First-principles data

With DFT-r2SCAN, we obtain for the (110) AlNiPdRh surface [F$\bar{4}$3m] (8.4 Å film) (remark: doubtful) an electron work function of 4.66 eV.
Calculations on the (001) Br$_{4}$Cl$_{2}$RuTl$_{2}$ surface [C2/m] (5.8 Å film) with DFT-PBEsol yield a total magnetic moment per atom of 0.22 Bohr magnetons per atom.
Calculations on Bi$_{4}$CsKMg$_{4}$Na$_{2}$ [I4mm] with DFT-r2SCAN yield a V/N of 34.3 Å³/atom.
Calculations on the point defect P$_\text{S}$ in Mg$_{2}$OS [Pmmn] (1 in 8) with r²SCAN+D3(BJ)-ATM yield a computed maximum bandgap in the neighbourhood of the Fermi energy of 2.595 eV and a computed energy gap between occupied and unoccupied states of 0.688 eV.
With DFT-r2SCAN, we obtain for the (100) La$_{2}$MgY surface [C2/m] (7.8 Å film) a surface energy per unit area of 0.83 J m⁻².
Calculations on the (110) surface of YRhPdZn [F-43m] (11.4 Å film) with DFT-r2SCAN yield an avg. NN distance r$_{NN}$ of 2.724 Å, a z$_{max}$ − z$_{min}$ of the slab's atomic positions of 9.609 Å and a min. internuclear distance of 2.648 Å.
Calculations on GaSiZr$_{4}$ [I422] with WC yield a density of electronic states g(E) within roughly 0.4 eV on either side of the Fermi level of 0.876 states/eV per atom.
With DFT (LDA), we obtain for the (11-20) surface of CdHg3Te4 [R3m] (11.5 Å film) (remark: doubtful: it includes the strain energy of another functional's geometry) a surface energy per unit area of 0.36 J m⁻².
With DFT-r2SCAN, we obtain for the point defect V$_\text{Li}^{0}$ in a sheet of Cl$_{3}$LiZn (40-atom cell) a thickness between the outermost atoms of 7.736 Å, an average displacement of first-nearest-neighbor atoms away from the defect site of 0.033 Å and a maximum host-atom displacement of 0.179 Å.
With DFT-HSE06, we obtain for the (10$\bar{1}$0) GeNiPd surface [P$\bar{6}$2m] (21.5 Å film) a density of electronic states g(E) within roughly 0.2 eV on either side of the Fermi level of 0.216 states/eV per atom.
Calculations on In substituting for Zn in MgZn2S3 [Cm] (1 in 10) with DFT-r2SCAN yield a substitutional energy of 1.87 eV.
Calculations on the point defect Zn$_\text{In}$ in GeIn$_{2}$Pd$_{5}$ [Pbam] (1 in 8) with PET-MAD-S 1.6 (machine-learned potential) yield a substitutional energy of 0.19 eV.